First-principles data

crystal; theory; remark; harmonic heat capacity (500 K) [J/(g K)]; harmonic heat capacity (600 K) [J/(g K)]
amorphous Si46N34C20 at 2.993 g/cm³; r2SCAN+rVV10; a learned potential made the glass; 0.977; 1.04